DFT results

| Formula | Space group | Method | Magnetization M [μB per atom] |
|---|---|---|---|
| Sr₂La₂MgMnO₈ | P4/mmm, no. 123 | r2SCAN+U | 0.00 |
| MnPd₇Sb₂ | I4/mmm, no. 139 | r2SCAN meta-GGA | 0.45 |
| MnFe₄Ru | F4̄3m, no. 216 | r2SCAN meta-GGA | 1.22 |
| LiCe₄S₅ | I4/m, no. 87 | r2SCAN meta-GGA | 0.46 |
| EuYNi₂Ge₄ | Amm2, no. 38 | r2SCAN meta-GGA | 0.00 |
| Cu3MgFe2O8 | R-3m | r2SCAN+U | 0.36 |
| Cs₂AgCuF₆ | I4/mmm, no. 139 | r2SCAN+U | 0.00 |
| La₃InSi | Fmm2, no. 42 | r2SCAN meta-GGA | 0.16 |
| NiTa₈Se₈ | Pnma, no. 62 | r2SCAN meta-GGA | 0.01 |
| CdRhPuO6 | P-31c | r2SCAN meta-GGA | 0.00 |
| Ta₂Cr₃Co | R3̄m, no. 166 | r2SCAN meta-GGA | 0.57 |
| Sr₅Ca₆La | Immm, no. 71 | r2SCAN meta-GGA | 0.00 |